HSE06 predicts that the OsCeSi<sub>3</sub> (100) surface (I4mm) (film 6.2 angstroms in thickness) has a WF of 4.31 eV.

r2SCAN predicts that the Mo<sub>5</sub>W<sub>4</sub>Zr (110) surface (P4/mmm) (film 4.5 angstroms in thickness) has a WF of 4.45 eV.

LDA gives an atomically thin sheet of SnVS<sub>4</sub> (Pmn2<sub>1</sub>) (1 layer thick) (remark: doubtful) a WF of 6.08 eV.

WC gives the pyrite-type GeN<sub>2</sub> (110) surface (film 5.0 angstroms in thickness) a WF of 5.04 eV.